Computed values

| crystal | space group | system | method | result | measured |
|---|---|---|---|---|---|
| monoclinic RbK3Zn2As2H2 | Pm, No. 6 | -1.2% uniaxial strain along [001] | r2SCAN | lattice constant a 6.996 Å; lattice constant b 4.179 Å; lattice constant c 9.509 Å; density 3.074 g/cm³; mean distance to the nearest neighbour 2.339 Å; shortest distance from As to its first shell of neighbours 2.412 Å | - |
| trigonal Al$_4$Se$_3$SCl$_4$ | P3m1 | - | HSE06+D3 | calculated band gap 4.68 eV | - |
| antifluorite Na2S | Fm-3m | - | PBEsol | bulk modulus 32 GPa | bulk modulus = 49.4 GPa (antifluorite, isothermal, literature value used as model input) |
| tetragonal HfZrMo$_2$ | P4/mmm | constrained to the HfTaMo$_2$ lattice | PBEsol | resistivity times mean free path, ρλ (in the basal plane) 4.189 10⁻¹⁶ Ω m²; resistivity times mean free path, ρλ (along c) 4.012 10⁻¹⁶ Ω m² | - |